[ωB97X-D3(BJ)] vapor-phase GeH2 insertion into a bond of TiBr4 producing Ti(GeH2Br)Br3 (remark: the bond is only partly broken in the product): Hirshfeld charge on the Ti in the product = 0.21 e, Hirshfeld charge on the Ge in the product = 0.24 e
[ωB97X-D3(BJ)] gas-phase insertion TiCpCl3 + SiF2 → Ti(SiClF2)CpCl2: Hirshfeld charge on the Ti in the product = 0.28 e, Hirshfeld charge on the Si in the product = 0.33 e